Computed values

Within RPBE//r²SCAN+rVV10, the reaction C8H11O2Si* + H2 → C8H12O2Si + H* at a full inhibitor layer of trimethoxy(phenyl)silane (bound by SiPh(OMe)3 → SiC8H11O2* + CH3O*; 1.1 per nm²) on bare (100) face of TiN (A = 1.78 nm² per cell) (remark: r2SCAN+rVV10 missed its lab check on layers' densities and losses; its electronic state is in doubt; other bonds change too) is found to have a transition-state energy relative to the adsorbed state of 1.45 eV, an apparent activation energy relative to the separated reactants of 1.47 eV, a reaction energy to the adsorbed products, relative to the separated reactants of 0.57 eV and a desorption energy of the gaseous by-product of -0.59 eV. The reaction C8H18O3P* + H2O → OctPO3H2 + OH* at a full inhibitor layer of octylphosphonic acid (bound by OctPO3H2 + NH2* → PC8H18O3* + NH3; 4.3 per nm²) on amorphous Si₃N₄ surface with 4.3 NH₂ nm⁻² and 4.3 NH nm⁻² (A = 1.16 nm² per cell) was studied in r²SCAN+rVV10 (remark: this method missed its lab check on layers' densities and losses; its edge-sharing tetrahedra may be unusually reactive; one patch of a glass that a learned potential made; the slab has a lower form), where its transition-state energy relative to the adsorbed state equals 1.28 eV, its apparent activation energy relative to the separated reactants equals 1.02 eV, its reaction energy to the adsorbed products, relative to the separated reactants equals 0.03 eV, its reaction energy from the separated reactants to the separated products equals 1.98 eV and its desorption energy of the gaseous by-product equals 1.94 eV. Within ωB97M-V//r²SCAN+rVV10, the reaction SiMe3(NHSiMe3) → SiMe3* + NHSiMe3* (with one of the surface's OH pulled off it and onto the Si, so that the unit has no bond to the surface; SiMe3(NHSiMe3) = hexamethyldisilazane) on non-crystalline HfO₂ with 6.7 surface OH groups per square nanometer (A = 1.19 nm² per cell) (remark: r2SCAN+rVV10 missed its lab check on barriers; one patch of a glass that a learned potential made) is found to have a transition-state energy relative to the adsorbed state of 1.11 eV and an apparent activation energy relative to the separated reactants of -0.03 eV. The reaction O-H* + Mo(MeCp)(CO)2(NO) → O-Mo(CO)2(NO)* + MeCpH (Mo(MeCp)(CO)2(NO) = dicarbonyl(methylcyclopentadienyl)(nitrosyl)molybdenum) on amorphous MoO3 with 4.1 OH per nm² (a model of molybdenum's native oxide) (1.46 nm² cell) was studied in rev-vdW-DF2//r²SCAN+rVV10 (remark: r2SCAN+rVV10 missed its lab check on barriers; a higher saddle may lie on the way; a lower path may exist; a spin crossing wasn't calculated; one patch of a glass that a learned potential made), where its transition-state energy relative to the adsorbed state equals 1.25 eV and its apparent activation energy relative to the separated reactants equals 0.31 eV. The reaction Si-H* + Ru(tmm)(CO)3 → Si-Ru(CO)3(tmm·H)* (Ru(tmm)(CO)3 = tricarbonyl(trimethylenemethane)ruthenium) on 2×1 reconstruction of Si(100) with one OH and one H coadsorbed on each dimer and OH at the same end of every dimer in a row (A = 1.18 nm² per cell) was studied in ωB97M-V//r²SCAN+rVV10 (remark: r2SCAN+rVV10 missed its lab check on barriers; from a constrained structure, not a true saddle), where its transition-state energy relative to the adsorbed state equals 1.99 eV and its apparent activation energy relative to the separated reactants equals 1.39 eV. The reaction Si(nPr)(OMe)3 → Si(nPr)(OMe)2* + OMe* (Si(nPr)(OMe)3 = trimethoxy(propyl)silane) on clean Co(0001) surface (A = 1.47 nm² per cell) was studied in RPBE//r²SCAN+rVV10 (remark: r2SCAN+rVV10 missed its lab check on barriers; a higher saddle may lie on the way; a lower path may exist), where its transition-state energy relative to the adsorbed state equals 1.39 eV and its apparent activation energy relative to the separated reactants equals 2.05 eV. The reaction Si(OH)(OtBu)3 → Si(OtBu)3* + OH* (Si(OH)(OtBu)3 = tris(tert-butoxy)(hydroxy)silane) on bare Cu(111) (1.48 nm² cell) was studied in r²SCAN+rVV10 (remark: this method missed its lab check on barriers), where its transition-state energy relative to the adsorbed state equals 1.51 eV and its apparent activation energy relative to the separated reactants equals 0.21 eV. The reaction C2H5O* + H2O → EtOH + OH* at a full inhibitor layer of ethanol (bound by EtOH + OH* → C2H5O* + H2O; 4.5 per nm²) on hydroxylated m-ZrO₂(1̄11) slab carrying 4.5 bridging OH per nm² (A = 1.33 nm² per cell) was studied in ωB97M-V//r²SCAN+rVV10 (remark: r2SCAN+rVV10 missed its lab check on layers' densities and losses; a lower path may exist), where its transition-state energy relative to the adsorbed state equals 1.00 eV and its apparent activation energy relative to the separated reactants equals -0.23 eV.